Simulation summary

Compound & Case & Functional & Remark & Result \\
\hline
polar orthorhombic (Pca21) ZrO2 with La on 3.12% of the cation sites and F on 1.56% of the anion sites & stress-free, one quasi-random Zr31LaO63F cell, lowest unconstrained path found for polarization reversal in 32 formula units & LDA & not checked against measurements; its saddle is one of uniform reversal & barrier height for polarization switching 32.4 meV per formula unit \\
polar orthorhombic Hf$_{0.5}$Zr$_{0.5}$O$_{2}$ with Ce substituting for 6.25% of the cations & (001) film at -1% biaxial strain, one quasi-random Hf15Zr15Ce2O64 cell, lowest unconstrained path found for polarization reversal in 32 formula units & LDA & not checked against measurements & barrier height for polarization switching 37.3 meV per formula unit \\
polar o-HfO$_{2}$ co-doped on the cation sublattice with Ga (12.5%) and Nb (12.5%) & stress-free, one quasi-random Hf24Ga4Nb4O64 cell, uniform polarization reversal through the tetragonal structure & GGA-PBEsol & not checked against measurements; the tetragonal structure is distorted & barrier height for polarization switching 20.2 meV per formula unit; energy of the switched state relative to the initial state, with the dopant sites unchanged -6.2 meV per formula unit; half the switched polarization along c 44.2 μC cm⁻² \\
ZrO$_{2}$ (polar orthorhombic Pca2₁) doped with Y on 6.25% of the cation sublattice and charge-balanced by vacancies on 1.56% of O sites & (111) film at -3% biaxial strain, one quasi-random Zr30Y2O63 cell, uniform polarization reversal with oxygen crossing the cation planes, through Pbcm & r2SCAN+rVV10 & not checked against measurements & barrier height for polarization switching 110.4 meV per formula unit; energy of the switched state relative to the initial state, with the dopant sites unchanged 9.0 meV per formula unit; half the switched polarization along c 67.7 μC cm⁻²; spontaneous polarization P$_{s}$ perpendicular to the film plane 40.9 μC cm⁻² \\
Hf$_{0.5}$Zr$_{0.5}$O$_{2}$ (polar orthorhombic Pca2₁) doped with Sr on 3.12% of the cation sublattice and charge-balanced by vacancies on 1.56% of O sites & stress-free, one quasi-random Zr16Hf15SrO63 cell, uniform polarization reversal with the polar and spacer layers swapping roles & LDA & not checked against measurements & barrier height for polarization switching 52.2 meV per formula unit; energy of the switched state relative to the initial state, with the dopant sites unchanged 21.9 meV per formula unit; half the switched polarization along c 51.7 μC cm⁻² \\
GaN (wurtzite), La content 33.3% of cation sites & (0001) film at +1% biaxial strain, one quasi-random Ga32La16N48 cell, uniform polarization reversal through the layered hexagonal structure & HSE06 on r2SCAN+rVV10 geometries & not checked against measurements & barrier height for polarization switching 286.0 meV per formula unit \\
polar orthorhombic (Pca21) ZrO2 with Si on 6.25% of the cation sites and uncompensated vacancies on 1.56% of the O sites & stress-free, one quasi-random Zr30Si2O63 cell, uniform polarization reversal through the tetragonal structure & r²SCAN & not checked against measurements & barrier height for polarization switching 20.0 meV per formula unit; energy of the switched state relative to the initial state, with the dopant sites unchanged 19.1 meV per formula unit; half the switched polarization along c 40.2 μC cm⁻² \\
polar orthorhombic (space group No. 29) HfO$_{2}$ co-substituted with Gd (6.25% of cation sites) and Ti (3.12% of cation sites) plus compensating O-site vacancies (1.56% of O sites) & stress-free, one quasi-random Hf29Gd2TiO63 cell, lowest unconstrained path found for polarization reversal in 32 formula units & GGA-PBEsol & not checked against measurements & barrier height for polarization switching 30.6 meV per formula unit \\
AlN (wurtzite), Y content 8.33% of all cation sites, Y in alternate (0001) layers only & stress-free, Al44Y4N48 cell, uniform polarization reversal through the layered hexagonal structure & r2SCAN+rVV10 & not checked against measurements & barrier height for polarization switching 254.0 meV per formula unit; energy of the switched state relative to the initial state, with the dopant sites unchanged 0.0 meV per formula unit \\
GaN (wurtzite), Er content 25% of cation sites & stress-free, one quasi-random Ga36Er12N48 cell, lowest unconstrained path found for polarization reversal in 48 formula units & LDA & not checked against measurements & barrier height for polarization switching 94.7 meV per formula unit \\
polar orthorhombic (Pca21) Hf0.5Zr0.5O2 with Al on 6.25% of the cation sites and compensating vacancies on 1.56% of the O sites & (111) film at -2% biaxial strain, one quasi-random Hf15Zr15Al2O63 cell, lowest unconstrained path found for polarization reversal in 32 formula units & HSE06 on r2SCAN+rVV10 geometries & not checked against measurements; the polar phase is strongly distorted & barrier height for polarization switching 46.9 meV per formula unit \\
polar orthorhombic ZrO$_{2}$ with Ge substituting for 6.25% of the cations & (111) film at -1% biaxial strain, one quasi-random Zr30Ge2O64 cell, lowest unconstrained path found for polarization reversal in 32 formula units & r2SCAN+rVV10 & not checked against measurements; the path passes a structure below both polar states & barrier height for polarization switching 2.1 meV per formula unit \\